Calculated properties

Crystal, Space group, Method, Volume [Å³/atom]
FeNi₃B₄, Pmm2, LDA, 7.6